Computed values

| crystal | system | functional | remark | Ni-N bond length within the adsorbate [Å] | N-O bond length within the adsorbate [Å] |
|---|---|---|---|---|---|
| NiCp(NO) adsorbed on Ni/Si-terminated NiSi(111) precovered with 2.6 Si per nm² | slab area 1.16 × 10⁻¹⁴ cm² per cell | rev-vdW-DF2 | an adsorbed state may be short-lived | 1.98 | 1.46 |